Computed values

According to LAK on r²SCAN geometries, an O atom (bonded to 2 Ga and 2 Zn; 2.95 Å from the defect) at an O vacancy holding one H (charge -1; as H on metal; the missing O was bonded to 3 Ga; nearest metals Ga at 1.2 Å, Ga at 1.8 Å, Ga at 2.8 Å, Ga at 2.9 Å and Zn at 3.5 Å) in amorphous ternary oxide containing gallium and zinc in a mole ratio of 2 to 1 (remark: such values missed their lab check; a learned potential made the glass; metals trap two of the electrons) has a C_Q (e²qQ/h) of ¹⁷O of 1.57 MHz.
At the LAK on r²SCAN geometries level, an O atom (bonded to 4 In; 3.67 Å from the defect) at interstitial H (charge +1; as a hydroxyl; nearest metals Ga at 2.4 Å, In at 2.6 Å, Ga at 2.6 Å, In at 2.9 Å and In at 2.9 Å) in non-crystalline In–Ga–Zn oxide with [In]:[Ga]:[Zn] = 3:1:1 (remark: such values missed their lab check; a learned potential made the glass) shows a C_Q (e²qQ/h) of ¹⁷O of 1.96 MHz.
At the r2SCAN meta-GGA level, an O atom (neighbours Ga at 1.85 Å (which has 4 O), Zn at 2.06 Å (4 O), Zn at 2.13 Å (4 O), In at 2.17 Å (6 O); 2.68 Å from the defect) at an O vacancy with one H 2.2 Å away (charge -1; as H on metal; the missing O was bonded to 1 Ga and 2 Zn; the metals nearest to the vacant site are In at 1.6 Å, In at 1.8 Å, Ga at 2.5 Å, Zn at 2.6 Å and Zn at 3.2 Å) in amorphous In-Ga-Zn oxide (In:Ga:Zn = 2:1:3) (remark: such values missed their lab check; a learned potential made the glass; the structure isn't a minimum in HSE06; metals trap two of the electrons, and in HSE06 such forms are almost never as stable as charge +1; includes a lasting rearrangement of the glass) shows a C_Q (e²qQ/h) of ¹⁷O of 2.55 MHz and a η$_Q$ of 0.81.
At the r²SCAN with semicore states level, an O atom (bonded to 3 Ga at 1.83 to 1.94 Å) in amorphous Ga-Zn oxide (Ga:Zn = 5:1) (defect-free, quenched sample 5) (remark: such values missed their lab check; a learned potential made the glass) shows a C_Q (e²qQ/h) of ¹⁷O of 5.05 MHz.
At the r²SCAN with semicore states level, an O atom (bonded to 1 In and 3 Zn at 1.91 to 2.19 Å) in amorphous ternary oxide containing indium and zinc in a mole ratio of 1 to 3 (quenched structure 6, no defects) (remark: such values missed their lab check; a learned potential made the glass) shows a C_Q (e²qQ/h) of ¹⁷O of 2.13 MHz.
At the r²SCAN with semicore states level, an O atom (bonded to 4 Ga at 1.86 to 2.30 Å) in amorphous ternary oxide containing indium and gallium in a mole ratio of 1 to 5 (quenched structure 4, no defects) (remark: such values missed their lab check; a learned potential made the glass) shows a C_Q (e²qQ/h) of ¹⁷O of -3.14 MHz.
According to r²SCAN with semicore states, an O atom (bonded to 2 Ga and 2 Zn at 1.88 to 2.03 Å) in amorphous In-Ga-Zn oxide (In:Ga:Zn = 1:3:2) (defect-free, quenched sample 6) (remark: such values missed their lab check; a learned potential made the glass; the sign means little, as η is near 1) has a C_Q (e²qQ/h) of ¹⁷O of 1.90 MHz.
At the LAK on r²SCAN geometries level, an O atom (bonded to 4 In; 3.10 Å from the defect) at an O vacancy holding one H (charge +1; as H on metal; the missing O was bonded to 3 In; nearest metals In at 2.0 Å, In at 2.0 Å, In at 2.2 Å, Zn at 3.3 Å and In at 3.6 Å) in amorphous ternary oxide containing indium and zinc in a mole ratio of 5 to 1 (remark: such values missed their lab check; a learned potential made the glass) shows a C_Q (e²qQ/h) of ¹⁷O of -1.80 MHz.